| crystal | symmetry | theory | static index of refraction (electronic only) | ε_inf | optical constant n at 589 nm | νd | photon energy hν at the 1 per micron onset of direct absorption [eV] | calculated offset of the absorption onset above the band gap [eV] |
|---|---|---|---|---|---|---|---|---|
| URbO3 | Pm-3m, no. 221 | r2SCAN+U shifted to the HSE06 gap | 2.03 | 4.13 | 2.08 | 28 | 4.86 | 1.13 |